First-principles data

Ag3Rb2KO6 [C2/m, monoclinic], ordering with C2/m symmetry, 67% of pairs unlike / PBEsol / theoretical E_gap: 0.69 eV
AsSF [P21, monoclinic] / LDA / theoretical E_gap: 1.47 eV
Mg2SrP2 [I4/mmm, tetragonal] / TASK / theoretical E_gap: 1.56 eV
SnTe [P63/mmc], started as wurtzite / HSE06 / theoretical E_gap: 0.73 eV [expt.: SnTe (NaCl type, Fm-3m): band gap 0.18 eV (at L)]